First-principles data

We ran r2SCAN+rVV10//rev-vdW-DF2 on the reaction Ir(MeCp)(cod)* → Ir(cyclo[CCH2CH2CHCHCH2CH2CH])(MeCp)* + H* on Ir(111) precovered with 5.6 CO per nm² (1.61 nm² cell, cod: 1,5-cyclooctadiene) (remark: the same calculation in rev-vdW-DF2 missed its lab check on clean surfaces' barriers) and found that its activation barrier relative to the adsorbed reactant is 0.52 eV.

When the surface reaction SiHCl<sub>3</sub>_ad → SiCl<sub>3</sub>_ad + H_ad on Si-terminated NbSi<sub>2</sub>(10-12) in the presence of 9.1 coadsorbed Cl per nm² (in-plane cell area 1.53 nm²) is calculated with optB88-vdW//rev-vdW-DF2 (remark: the same calculation in rev-vdW-DF2 missed its lab check on clean surfaces' barriers; the surface itself rearranges; the layer rearranges into a lower form than its reference; an adsorbed state may be short-lived; the layer has a lower arrangement that the search missed; counts from the reactant's rearranged layer; the top may be too high, as its layer is in a higher form than the reactant's; the search may have missed a lower arrangement of the layer; may include a further rebuilding of the surface), the activation barrier relative to the adsorbed reactant is 1.91 eV.

When the reaction Ni(CH2CHCH2)(Cp)* → Ni(Cp)* + CH2CHCH2* on Al/Ni-terminated NiAl(110) precovered with 5.3 CH3 per nm² (in-plane cell area 0.94 nm²) is calculated with r2SCAN+rVV10//rev-vdW-DF2 (remark: the same calculation in rev-vdW-DF2 missed its lab check on clean surfaces' barriers; DFT didn't follow the whole path), the activation barrier relative to the adsorbed reactant is 1.15 eV and the transition-state energy referenced to the vapour-phase reactant is 0.44 eV.

We ran RPBE//rev-vdW-DF2 on the reaction CH3NC(CH3)NCH2* → CH3NC(CH3)NCH* + H* on Al/Ru-terminated RuAl(110) and found that its activation barrier relative to the adsorbed reactant is 0.08 eV and its transition-state energy referenced to the vapour-phase reactant is -1.47 eV.

When N<sub>2</sub>H<sub>4</sub>(ads) → NH<sub>2</sub>NH(ads) + H(ads) on Mo(321) at a C<sub>6</sub>H<sub>6</sub> precoverage of 1.2 nm⁻² (in-plane cell area 1.67 nm²) is calculated with r2SCAN+rVV10//rev-vdW-DF2 (remark: the same calculation in rev-vdW-DF2 missed its lab check on clean surfaces' barriers), the activation barrier relative to the adsorbed reactant is 0.57 eV and the reverse reaction barrier with respect to separately adsorbed products is 1.88 eV.

When the reaction Co(CH2CHCH2)* → Co(CH2CHCH)* + H* on Co/Si-terminated CoSi2(110) is calculated with r2SCAN+rVV10//rev-vdW-DF2 (remark: the same calculation in rev-vdW-DF2 missed its lab check; the surface itself rearranges), the activation barrier relative to the adsorbed reactant is 0.68 eV.

When CH<sub>3</sub>CH<sub>2</sub>OH(a) → CH<sub>3</sub>CH<sub>2</sub>O(a) + H(a) on Ru(0001) precovered with 1.3 1,5-COD/nm² (1.59 nm² cell, cod: 1,5-cyclooctadiene) is calculated with r2SCAN+rVV10//rev-vdW-DF2 (remark: the same calculation in rev-vdW-DF2 missed its lab check on clean surfaces' barriers), the activation barrier relative to the adsorbed reactant is 0.60 eV and the reverse reaction barrier with respect to separately adsorbed products is 1.43 eV.

We ran RPBE//rev-vdW-DF2 on adsorbed CH<sub>3</sub>CH(CH<sub>3</sub>)N → adsorbed CH<sub>3</sub>C(CH<sub>3</sub>)N + adsorbed H on η2-CuAl(001) with Al/Cu termination, lattice axes labelled so that b < c < a and found that its activation barrier relative to the adsorbed reactant is 0.11 eV.

When hydrogen transfer to the surface (SiH<sub>3</sub>N(CH<sub>3</sub>)<sub>2</sub>* → SiH<sub>2</sub>N(CH<sub>3</sub>)<sub>2</sub>* + H*) on Si-terminated C54-TiSi<sub>2</sub>(111) with an initial Cl adatom density of 10.3 nm⁻² (in-plane cell area 1.36 nm²) is calculated with rev-vdW-DF2 (remark: this method missed its lab check on clean surfaces' barriers; the surface itself rearranges; the layer rearranges into a lower form than its reference; it may split as it lands; the layer has a lower arrangement that the search missed; counts from the reactant's rearranged layer; the top may be too high, as its layer is in a higher form than the reactant's; may include a further rebuilding of the surface), the activation barrier relative to the adsorbed reactant is 1.44 eV.

We ran RPBE//rev-vdW-DF2 on CHCCHCHCCH(a) → CHCCHCHCC(a) + H(a) on the Rh(100) facet and found that its activation barrier relative to the adsorbed reactant is 0.81 eV and its transition-state energy referenced to the vapour-phase reactant is -3.92 eV.

When the surface reaction SiBrCH<sub>3</sub>* → CH<sub>3</sub>* + SiBr* on the Si termination of HfSi(210) indexed with b < c < a is calculated with rev-vdW-DF2 (remark: this method missed its lab check), the activation barrier relative to the adsorbed reactant is 1.37 eV.

We ran r2SCAN+rVV10//rev-vdW-DF2 on the reaction cyclo[CH(SiI)CHCHCHCH]* → (Cp)* + SiI* on Si-terminated ZrSi2(021) (axes c < a < b) (remark: the same calculation in rev-vdW-DF2 missed its lab check) and found that its activation barrier relative to the adsorbed reactant is 0.37 eV.

When the reaction Me-amd* → CH3NC(CH2)NCH3* + H* on Al/Cu-terminated θ-CuAl2(101) (Me-amd: N,N'-dimethylacetamidinate) is calculated with r2SCAN+rVV10//rev-vdW-DF2 (remark: the same calculation in rev-vdW-DF2 missed its lab check), the activation barrier relative to the adsorbed reactant is 1.20 eV.

We ran r2SCAN+rVV10//rev-vdW-DF2 on the reaction Al(C2H5)(acac)* → Al(acac)* + C2H5* on Al-terminated Ni2Al3(10-11) (acac: acetylacetonate) (remark: the same calculation in rev-vdW-DF2 missed its lab check; the saddle has no imaginary mode on a rigid slab) and found that its activation barrier relative to the adsorbed reactant is 0.71 eV.

We ran rev-vdW-DF2 on the reaction HfCp2(NH)* → HfCp(NH)* + (Cp)* on Hf/N-terminated HfN(100) (remark: this method missed its lab check; an adsorbate's ring lies on the surface, and has nearly left its metal) and found that its activation barrier relative to the adsorbed reactant is 0.22 eV.

We ran r2SCAN+rVV10//rev-vdW-DF2 on hydrogen loss from adsorbed PH<sub>3</sub> (PH<sub>3</sub>* → PH<sub>2</sub>* + H*) on the Mo/Si-terminated (110) slab of tetragonal MoSi<sub>2</sub> (remark: the same calculation in rev-vdW-DF2 missed its lab check) and found that its activation barrier relative to the adsorbed reactant is 0.86 eV and its transition-state energy referenced to the vapour-phase reactant is -0.77 eV.

We ran rev-vdW-DF2 on the reaction Si3H8* → SiH3SiH2* + SiH3* on Ni-terminated δ-Ni2Si(100) (axes b < a < c) precovered with 2.9 CH2CHCH2 per nm² (in-plane cell area 1.05 nm²) (remark: this method missed its lab check on clean surfaces' barriers; the layer rearranges into a higher form than its reference, and a lower one may exist; an adsorbate has partly split; it may split as it lands) and found that its activation barrier relative to the adsorbed reactant is 0.67 eV.

We ran rev-vdW-DF2 on CH<sub>2</sub>ICH(a) → CH<sub>2</sub>CH(a) + I(a) on the W(110) facet (remark: this method missed its lab check; the saddle is mainly another motion than the bond's breaking) and found that its activation barrier relative to the adsorbed reactant is 0.01 eV.